Q: What does r2SCAN+D3(BJ) give for In2Ga6Se7S (P3m1) (-0.5% biaxial strain in the (0001) plane)?
A: The mean atomic volume is 25.2 Å³ per atom.

Task: estimate the BEEF-vdW result for PbSnSe2 (P4/mmm, no. 123).
Answer: mean atomic volume 29.9 Å³ per atom

Task: estimate the PBEsol result for NbTaSi2C4 (P3m1, no. 156).
Answer: mean atomic volume 12.2 Å³ per atom

Task: estimate the r2SCAN result for NbPtGa (F-43m, no. 216).
Answer: mean atomic volume 18.2 Å³ per atom